DFT results

cubic Mg2Si (space group Fm-3m), -1% (110) biaxial strain
functional: PBE
remark: doubtful: the gap is so narrow that the bands may be crossed or inverted
calculated band gap: 0.0 eV
measured: unstrained Mg2Si (cubic, Fm-3m): band gap = 0.77 eV